crystal; space group; system; functional; remark; result
a free-standing (011) film of 8 cation layers cut from antipolar orthorhombic (Pbca) HfO2; -; indexed on a 10.0 × 5.2 × 5.0 Å cell, with 6 H2O taken up on each face per 72 Å² cell; LDA on r2SCAN+rVV10 geometries; the same calculation in r2SCAN+rVV10 missed its lab check; "surface energy (mean of both faces, relative to the crystal and free H2O at 0 K) -0.49 J/m2; energy change from the bare film (per H2O taken up, negative if favorable) -1.924 eV"
alpha-GaN; -; Al atom occupying a Ga lattice site, charge 0, C3v symmetry, local vibrational mode: the 2nd highest of 2, in a phonon gap; RPBE at r2SCAN's lattice; its lab check passed, but had no case like this; harmonic wavenumber 381 cm-1
H/Ge(100)-(2×1) at 1 ML coverage (one H on each dimerized Ge); -; "band of the rock of CH3 bonded to N (mixed with the rock of CH3 bonded to C; the lower in wavenumber of 2 such; 2 modes per cell) at the reacting site after the step Ge-H* + Hf(NEtMe)4 → Ge-NEtMe* + HfH(NEtMe)3, 1.3 nm² cell"; GGA-PBEsol; "not checked against measurements; the product may have lower forms; rough, from few k-points"; infrared intensity (per cell, summed over both in-plane directions) 38 km/mol
interstitial H near the interface of amorphous La2O3 on amorphous SiO2; -; 5.5 Å into the amorphous La2O3 from interface 1, bonded to 1 La + 1 O at charge +2, bonded to 4 La at charge -1; HSE; "one site in one model; a metastable level; the glass itself may hold the carrier; includes a wider rearrangement of the stack; the H stays a proton, with its electrons on the stack's own atoms; not converged with the cell's size; its depth differs with its charge; this method missed its lab check"; "transition level above valence band of amorphous La2O3 (+1/0) 4.47 eV; transition level below conduction band of amorphous La2O3 (+1/0) 0.25 eV; transition level above valence band of amorphous SiO2 (+1/0) 6.62 eV; transition level below conduction band of amorphous SiO2 (+1/0) 0.85 eV"
clean GaAs(111)B-(2×2) surface; -; reaction SiH4(g) → SiH3* + H* (dissociative adsorption) at two atoms of one trimer (bare As and bare As), 1.66 nm² cell; r2SCAN+rVV10; "this method missed its lab check on barriers; a lower path may exist"; "activation barrier (from the adsorbed state) 1.95 eV; transition-state energy (relative to the separated reactants) 1.72 eV; overall barrier (largest rise from any state to a later one) 1.95 eV"
AlH(CH3)2* → AlH(CH3)* + CH3* on Cl-precovered (7.8 nm⁻²) Al/Ir-terminated IrAl(110); -; 1.02 nm² cell; harmonic transition-state theory on rev-vdW-DF2; "this method missed its lab check on clean surfaces' barriers; the layer rearranges into a higher form than its reference, and a lower one may exist; the saddle has no imaginary mode on a rigid slab; the surface itself rearranges; the barrier may be too low, as DFT didn't follow the whole path"; log10 of the backward rate constant in s⁻¹ (300 °C, per site at unit coverages) 4.2
a-InGaZnO (In:Ga:Zn = 3:1:1); -; "O atom (bonded to 3 In; 3.96 Å from the defect) at interstitial H (charge -1; as H on metal; nearest metals In at 1.9 Å, In at 2.0 Å, Zn at 2.7 Å, Ga at 2.9 Å and In at 3.4 Å)"; HSE06 on r2SCAN geometries; "such values missed their lab check; a learned potential made the glass; usually not the lowest form at this charge"; quadrupole coupling C_Q of ¹⁷O 5.74 MHz
4H-SiC; P63mc; Cl on C's site next to Ti on Si's site, 4H polytype, charge -1, spin 1, on the quasi-cubic site of C and the quasi-cubic site of Si, about Cs symmetry, nucleus: Ti with 4 C at 2.05 to 2.47 Å and 1 Cl at 2.37 Å, part of the defect and with the most spin; PBEsol on HSE06 geometries; not checked against measurements; quadrupole coupling eQVzz/h of ⁴⁷Ti 39.8 MHz
(0001)-oriented hexagonal La2O3 with a hydroxylated surface (OH coverage: 10.0 nm⁻²); -; "band of the La-O stretch of OH bonded to two La and Mo (mixed with the antisymmetric La-O stretch of O bonded to three La and Mo; one mode per cell) at the reacting site after the step O-H* + MoO2Cl2 → O-MoO2Cl* + HCl, 1.2 nm² cell"; GGA-PBEsol; "one of several forms of this termination; the product may have lower forms"; mean length of the stretching bonds 2.589 Å
the reaction Mo(PhEt)2(g) + 32 H2O(g) → Mo(s) + 16 CO2(g) + 42 H2(g); -; PhEt: ethylbenzene; optB88-vdW//rev-vdW-DF2; this method missed its lab check, putting depositions too far uphill; "electronic reaction energy 13.68 eV; reaction free energy with each gas at 1 bar (200 °C) -6.55 eV; reaction free energy with each gas at 1 bar (300 °C) -9.22 eV; reaction free energy with each gas at 1 bar (400 °C) -12.01 eV"
amorphous In-Ga-Zn oxide (In:Ga:Zn = 2:1:2); -; Zn atom (bonded to 4 O at 1.95 to 2.05 Å), defect-free, quenched sample 7; HSE06 on r2SCAN geometries; "such values missed their lab check; a learned potential made the glass"; quadrupole coupling C_Q of ⁶⁷Zn 8.1 MHz
GaN with SiO2 films on its polar faces; -; "N atom (bonded to 4 Ga at 1.86 to 1.99 Å; 3.1 Å from the defect's centre; 1.4 Å into the GaN from the interface at the Ga face (0001) of GaN) at an N vacancy (charge +3; 3.9 Å into the GaN from the interface at the Ga face (0001) of GaN) in a stack"; HSE06 ΔSCF; "atoms' shifts narrowly missed their lab check; one small model of the interface; an unsure alignment"; core-level N 1s binding-energy shift (relative to the mean line inside the GaN without the defect) 1.44 eV